DFT results

Calculations on the MgNb$_{2}$O$_{4}$ (110) surface in Pbcm (top layer Nb$_{2}$O, then 3 O, from the bulk band edges) with HSE06 yield an IP of 4.09 eV.
With HSE06, we obtain for the CuC$_{4}$N$_{2}$H$_{4}$Cl$_{2}$ (20-1) surface in C2/m (top layer 2 H, then 2 C, from the bulk band edges) an IP of 7.02 eV.
Calculations on the BaNb$_{8}$O$_{14}$ (100) surface in Pbam (top layer 3 O, then O, from the bulk band edges) with HSE06 yield an IP of 6.08 eV.
Calculations on the (130) surface of BaCaMnTe3 in Cmcm (ending in Mn over Ba, from the bulk band edges) with HSE06 yield an IP of 4.68 eV.
Calculations on a (100)-oriented K2Ir(NH3)Cl5 surface in No. 62 (top layer H, then NH2 (out of NH2Cl), Cl (out of NH2Cl) and IrCl2, from the bulk band edges) with HSE06 yield an IP of 5.40 eV.
With HSE06, we obtain for the (100) surface of NbBr4 in C2/m (ending in Br over Br and 2 Br, from the bulk band edges) an IP of 6.72 eV.
With r2SCAN, we obtain for the (210) surface of NH4BPO4F in P213 (ending in half a plane of F over HB2O, from the bulk band edges) an IP of 7.57 eV.
Calculations on the (01-1) surface of C8H11NO7 in P-1 (ending in H over O, half a plane of H, half a plane of H, H, NHO, H2O and H3O, from the bulk band edges) with HSE06 yield an IP of 5.27 eV.